Computed values

crystal & space group & system & method & remark & result \\
\hline
tetragonal ZrTiPdIn(1 1 0) & P4mm, tetragonal & 10.6 Å thick & r²SCAN & - & calculated band-gap energy 0.0 eV \\
trigonal ordered Cd$_{0.5}$Hg$_{0.5}$Te & P3$_1$21, trigonal & V$_{\mathrm{Te}}^{0}$ defect, 36-atom supercell, elemental reference states & rev-vdW-DF2 & doubtful: it includes the strain energy of another functional's geometry & E$_{form}$ 1.3 eV \\
trigonal ZrMoSeTe$_3$ & P3m1, trigonal & V$_{\mathrm{Zr}}^{0}$ defect, periodic cell with 24 atoms & r2SCAN+rVV10 & - & DOS within ~0.4 eV of E$_F$ 0.141 states/eV per atom \\
Hf2NbTi2C5 & R-3m & neutral Ti-on-Nb antisite, 40-atom cell, from the pure elements & r²SCAN & - & E$_{form}$ -0.6 eV \\